{"formula": "Y2AgGe3", "sg": "P-6m2", "xc": "r2SCAN meta-GGA", "bulk modulus [GPa]": 80}
{"formula": "Y3Au3Sb4", "sg": "I-43d", "xc": "r2SCAN+rVV10", "bulk modulus [GPa]": 90}
{"formula": "SrPb2", "sg": "Pnma", "xc": "r2SCAN meta-GGA", "bulk modulus [GPa]": 22}
{"formula": "CdBi2", "sg": "Pa-3", "xc": "r2SCAN+rVV10", "bulk modulus [GPa]": 48}
{"formula": "BaSeO3", "sg": "R3m", "xc": "r2SCAN meta-GGA", "bulk modulus [GPa]": 37}
{"formula": "La3GaO6", "sg": "R-3", "xc": "DFT (PBEsol)", "bulk modulus [GPa]": 124}
{"formula": "Cr2TiV2O10", "sg": "Pm", "xc": "r2SCAN+U", "bulk modulus [GPa]": 124}
{"formula": "V3SbO10", "sg": "P1", "xc": "r2SCAN+rVV10", "bulk modulus [GPa]": 132}